Computed values

Within GGA-PBEsol, a (11-20) slab of NiCo2Fe3 (P3m1) (7.3 Å thin film) (remark: not the ground state) is found to have a density of states within about 0.2 eV of the Fermi energy of 1.161 states/eV per atom, a degree of spin polarisation around EF of -55.37 % and a maximum site-projected spin moment of 2.933 Bohr magnetons.
Au12MoCr2 (I4/m) was studied in r2SCAN meta-GGA, where its magnetic moment equals 0.68 Bohr magnetons per atom.
Within GGA-PBEsol, Co substituting for Fe (12-fold site) in Fe5Al8 (I-43m) (1 in 10) is found to have a density of states within about 0.4 eV of the Fermi energy of 0.552 states/eV per atom, a degree of spin polarisation around EF of -47.72 %, a total magnetic moment per cell of 13.28 Bohr magnetons and a maximum site-projected spin moment of 1.824 Bohr magnetons.
IrCs2OCl5 (Cmcm) was studied in HSE06 hybrid DFT, where its magnetic moment equals 0.22 Bohr magnetons per atom.
MoY6O12 (R-3) was studied in MACE-MPA-0 (machine-learned potential), where its bulk modulus K equals 136 GPa.
Within DFT-LDA, mercury-site gold (Au(Hg)) in Hg2AgBS4 (Pmn2_1) (1-in-8 replacement) (remark: doubtful: it includes the strain energy of another functional's geometry) is found to have a substitutional energy of 1.28 eV.
Within GGA-PBEsol, a neutral silicon vacancy (V(Si)) in CuBaSi (P4/nmm) (24-site supercell, all Δμ = 0 relative to the elemental phases) is found to have an E_form of 1.54 eV.
A (110) slab of half-Heusler RuHfSb (17.7 Å thin film) was studied in HSE06 hybrid DFT, where its density of states within about 0.2 eV of the Fermi energy equals 0.744 states/eV per atom.
Within HSE06 hybrid DFT, a (11-20)-oriented slab of PdPt2Te6 (~10 Å slab cut parallel to {10-10} of the hexagonal parent structure, with S occupying the outermost Te sites) is found to have a density of states within about 0.2 eV of the Fermi energy of 0.303 states/eV per atom.
Within MS-PBEl, a neutral iron-on-platinum antisite defect (Fe(Pt)) in PtFe2 (Fd-3m) (24-atom supercell, Pt-rich conditions) (remark: doubtful: it includes the strain energy of another functional's geometry) is found to have an E_form of 1.43 eV.
Within HSE06 hybrid DFT, SrNi4O8 (R-3m) is found to have a calculated maximum bandgap in the neighbourhood of the Fermi energy of 1.403 eV, a calculated energy separation between the highest filled and lowest empty states of 1.403 eV and a maximum site-projected spin moment of 1.728 Bohr magnetons.
A (100) slab of Al2Y4O (I4/mmm) (11.4 Å thin film) was studied in GGA-PBEsol, where its electron work function equals 3.05 eV.
Within HSE06 hybrid DFT, MgYGe (I4/mmm) (remark: doubtful: it includes the strain energy of another functional's geometry) is found to have a formation energy of -0.76 eV atom⁻¹.
Cl substituting for Se (site 1 of 4) in Pt5Se8Te2 (P-1) (1 in 16) was studied in rev-vdW-DF2 (remark: doubtful: it includes the strain energy of another functional's geometry), where its substitutional energy equals 0.21 eV.
Within MS-B86bl, a two-dimensional (2D) nanosheet of Sn4TiS5Se5 is found to have an electron affinity χ of 5.46 eV.
A neutral yttrium vacancy (V(Y)) (5-fold site) in Y8GeSe3S3 (R-3m) (30 atoms/cell) was studied in HSE06 hybrid DFT, where its density of states within about 0.4 eV of the Fermi energy equals 0.339 states/eV per atom.
YbLaH2O4 (Pm) was studied in HSE06 hybrid DFT (remark: doubtful: the cell and its end members may not have kept one structure), where its energy of mixing ΔE_mix (reference states: YbHO2 and LaHO2, both in space group P21/m) equals 30.97 meV/atom.
A (001) film of Nb2Cu (about 9 Å thick, with Zr for the outermost Nb) was studied in v2-sregTM, where its electron work function equals 4.01 eV.
Within GGA-PBEsol, La substituting for Sr in Sr2TiRuO6 (Fm-3m) (1 in 8) is found to have a density of states within about 0.4 eV of the Fermi energy of 0.318 states/eV per atom, a degree of spin polarisation around EF of -53.09 %, a total magnetic moment per cell of 6.995 Bohr magnetons and a maximum site-projected spin moment of 1.031 Bohr magnetons.
Within r²SCAN+rVV10, niobium-site bismuth (Bi(Nb)) in NbTi3Cr2N6 (P3m1) (1-in-4 replacement) is found to have a density of states within about 0.4 eV of the Fermi energy of 0.320 states/eV per atom, a degree of spin polarisation around EF of -13.82 %, a total magnetic moment per cell of 18.09 Bohr magnetons and a maximum site-projected spin moment of 2.502 Bohr magnetons.
The (110) surface of Nb5Mo3 (P4/mmm) (4.5 Å film) was studied in HSE06 hybrid DFT, where its density of states within about 0.2 eV of the Fermi energy equals 1.060 states/eV per atom.
La3AuS6 (P-1) was studied in PBEsol+D3, where its effective mass of electrons equals 1.20 mₑ.
Within HSE06 hybrid DFT, a (100) slab of ZnTe (P4_2/mnm) (18.5 Å thin film) is found to have a calculated lowest direct band-gap energy E_dir of 2.471 eV. Experimentally, bulk ZnTe (F-43m) has a band gap of 2.26 eV (bulk).
A (101) slab of Pd4PtFe5 (P4/mmm) (10.6 Å thin film) was studied in GGA-PBEsol, where its electron work function equals 4.60 eV.